LaYO<sub>2</sub>(O<sub>2</sub>) in Cm; HSE06; magnetic moment per atom: 0.00 μB per atom